Simulation summary

compound; space group; case; functional; remark; ionization energy [eV]
(100)-oriented Fe2La2O3S2 surface; #139; 3.9 Å thick film; PBEsol; -; 4.76
(010)-oriented HfO8SiTi2 surface; #44; 9.7 Å thick film; WC; -; 6.98
(001)-oriented GeO4Ra2 surface; #139; 13.3 Å thick film; r2SCAN; -; 2.81
(001)-oriented RbSe2Ti surface; #15; 11.0 Å thick film; PBEsol; -; 3.79
KInO2; P63/mmc; (11-20) surface, 8.3 Å film; HSE06; -; 4.85
CsZnAs; C2/m; (010) surface, 8.3 Å film; HSE12s; -; 2.83
InGa4As5; Cm; (010) surface, 4.1 Å film; BEEF-vdW; -; 5.41
Pt5Se9Te; #8; 2D sheet, number of layers: 2; LDA; doubtful; 5.24
(100)-oriented AgO4PZn surface; #82; 10.2 Å thick film; HSEsol; -; 8.07
(010)-oriented Cu3InO2 surface; #64; 11.0 Å thick film; HSE06; -; 5.11
Li2RaSiS4; I-42m; (100) surface, 16.5 Å film; PBEsol; -; 5.91
(010)-oriented CdSe3Te2Zn4 surface; #44; 4.2 Å thick film; PBEsol; -; 5.13
(100)-oriented AlAsIn2N2 surface; #44; 7.3 Å thick film; PBEsol; -; 5.28
(100)-oriented AuCl2K surface; #12; 4.1 Å thick film; LDA; -; 6.30
(010)-oriented KRbS surface; #62; 9.9 Å thick film; r2SCAN; -; 3.23
hexagonal La2O2S; P-3m1; (11-20) surface, 8.0 Å film; LDA; -; 4.33
(010)-oriented Al2InP3 surface; #9; 5.9 Å thick film; HISS; -; 6.13
(100)-oriented Al4As4GaP surface; #44; 6.0 Å thick film; PBEsol; -; 5.38
(100)-oriented Cl3I2In5 surface; #12; 12.7 Å thick film; HSE03; -; 5.44
GeO2; C2/m; (001) surface, 10.6 Å film; r2SCAN+rVV10; -; 8.74
SeSi2; -; Si_Se^{×} defect in a sheet, supercell size: 24 atoms; r2SCAN; -; 5.12
(100)-oriented ClMnO3Sr2 surface; #129; 5.8 Å thick film; r2SCAN; -; 3.41
YCuSTe; P21/c; (010) surface, 3.7 Å film; HISS+SOC; -; 5.12
AgZnVO4; I-4; (100) surface, 5.1 Å film; HISS; -; 8.45